Ga$_{2}$SbAs (Pmn2$_{1}$), start: r²SCAN, carriers: holes by G0W0 from r2SCAN -> single-shot GW effective mass of holes in the lightest direction 0.09 mₑ, one-shot GW effective mass of holes in the heaviest direction 1.07 mₑ, assured hole DOS mass m$_{dh}$ from single-shot GW 0.24 mₑ, hole Fermi-surface complexity factor from one-shot GW 1.3, assured Fermi surface complexity factor for holes from G0W0 1.3
Ga$_{2}$GeTe (Pmn2$_{1}$), start: r²SCAN, carriers: holes by G0W0 from r2SCAN -> single-shot GW effective mass of holes in the lightest direction 0.08 mₑ, one-shot GW effective mass of holes in the heaviest direction 45.64 mₑ, assured hole DOS mass m$_{dh}$ from single-shot GW 0.57 mₑ, hole Fermi-surface complexity factor from one-shot GW 6.4, assured Fermi surface complexity factor for holes from G0W0 5.4
MgZnAs$_{2}$ (Pca2$_{1}$), start: r²SCAN, carriers: holes by G0W0 from r2SCAN -> single-shot GW effective mass of holes in the lightest direction 0.18 mₑ, one-shot GW effective mass of holes in the heaviest direction 0.62 mₑ, assured hole DOS mass m$_{dh}$ from single-shot GW 0.38 mₑ, hole Fermi-surface complexity factor from one-shot GW 1.2, assured Fermi surface complexity factor for holes from G0W0 1.2
Cd$_{2}$GeSiAs$_{2}$P$_{2}$ (P1), start: r²SCAN, carriers: holes by G0W0 from r2SCAN -> single-shot GW effective mass of holes in the lightest direction 0.17 mₑ, one-shot GW effective mass of holes in the heaviest direction 0.70 mₑ, assured hole DOS mass m$_{dh}$ from single-shot GW 0.35 mₑ, hole Fermi-surface complexity factor from one-shot GW 1.1, assured Fermi surface complexity factor for holes from G0W0 1.1
zinc silicon diarsenide (ZnSiAs$_{2}$) (P-42c), start: r²SCAN, carriers: holes by G0W0 from r2SCAN -> single-shot GW effective mass of holes in the lightest direction 0.28 mₑ, one-shot GW effective mass of holes in the heaviest direction 0.41 mₑ, assured hole DOS mass m$_{dh}$ from single-shot GW 0.33 mₑ, hole Fermi-surface complexity factor from one-shot GW 0.9, assured Fermi surface complexity factor for holes from G0W0 0.9
PbZrSi$_{2}$Se$_{6}$ (P312), start: r²SCAN, carriers: holes by G0W0 from r2SCAN -> single-shot GW effective mass of holes in the lightest direction 0.65 mₑ, one-shot GW effective mass of holes in the heaviest direction 0.76 mₑ, assured hole DOS mass m$_{dh}$ from single-shot GW 2.34 mₑ, hole Fermi-surface complexity factor from one-shot GW 6.4, assured Fermi surface complexity factor for holes from G0W0 6.4
Ca$_{3}$YAlGeTe$_{2}$O$_{14}$ (C2/m), start: r²SCAN, carriers: holes by G0W0 from r2SCAN -> single-shot GW effective mass of holes in the lightest direction 1.01 mₑ, one-shot GW effective mass of holes in the heaviest direction 10.65 mₑ, assured hole DOS mass m$_{dh}$ from single-shot GW 3.01 mₑ, hole Fermi-surface complexity factor from one-shot GW 2.6, assured Fermi surface complexity factor for holes from G0W0 2.4
BaIn$_{2}$P$_{2}$ (P6$_{3}$/mmc), start: r²SCAN, carriers: holes by G0W0 from r2SCAN -> single-shot GW effective mass of holes in the lightest direction 0.08 mₑ, one-shot GW effective mass of holes in the heaviest direction 0.43 mₑ, assured hole DOS mass m$_{dh}$ from single-shot GW 0.23 mₑ, hole Fermi-surface complexity factor from one-shot GW 1.5, assured Fermi surface complexity factor for holes from G0W0 1.5
carborundum (SiC) (P6$_{3}$), start: r²SCAN, carriers: holes by G0W0 from r2SCAN -> single-shot GW effective mass of holes in the lightest direction 0.48 mₑ, one-shot GW effective mass of holes in the heaviest direction 3.16 mₑ, assured hole DOS mass m$_{dh}$ from single-shot GW 1.56 mₑ, hole Fermi-surface complexity factor from one-shot GW 1.7, assured Fermi surface complexity factor for holes from G0W0 1.7
PbMgSc$_{4}$S$_{8}$ (F-43m), start: r²SCAN, carriers: holes by G0W0 from r2SCAN -> single-shot GW effective mass of holes in the lightest direction 0.69 mₑ, one-shot GW effective mass of holes in the heaviest direction 0.69 mₑ, assured hole DOS mass m$_{dh}$ from single-shot GW 1.93 mₑ, hole Fermi-surface complexity factor from one-shot GW 4.7, assured Fermi surface complexity factor for holes from G0W0 4.7
BeGa$_{2}$O$_{4}$ (Pnma), start: r²SCAN, carriers: holes by G0W0 from r2SCAN -> single-shot GW effective mass of holes in the lightest direction 1.49 mₑ, one-shot GW effective mass of holes in the heaviest direction 1.90 mₑ, assured hole DOS mass m$_{dh}$ from single-shot GW 1.52 mₑ, hole Fermi-surface complexity factor from one-shot GW 0.9, assured Fermi surface complexity factor for holes from G0W0 0.9
PaCoGe (F-43m), start: HSE06, carriers: holes by G0W0 from HSE06 -> single-shot GW effective mass of holes in the lightest direction 0.59 mₑ, one-shot GW effective mass of holes in the heaviest direction 0.59 mₑ, assured hole DOS mass m$_{dh}$ from single-shot GW 1.82 mₑ, hole Fermi-surface complexity factor from one-shot GW 5.4, assured Fermi surface complexity factor for holes from G0W0 5.4